At the r2SCAN+rVV10 level, the reaction O-H* + Ru(EtCp)2 → O-Ru(EtCp)* + EtCpH (Ru(EtCp)2 = bis(ethylcyclopentadienyl)ruthenium) at a full inhibitor layer of tris(dimethylamino)(methyl)silane (bound by SiMe(NMe2)3 + H* → SiC5H15N2* + C2H7N; 0.7 per nm²) on methylated amorphous SiO2 (a model of SiOCH), with 2.8 Si-CH3 and 1.4 OH per nm² (1.45 nm² cell) (remark: one patch of a glass that a learned potential made; the slab may have a lower form) shows a QTAIM charge of the reacting O atom at the transition state of -1.45 e, a QTAIM charge of the reacting H atom at the transition state of 0.42 e, a QTAIM charge of the reacting Ru atom at the transition state of 0.81 e and a QTAIM charge of the reacting C atom at the transition state of -0.18 e.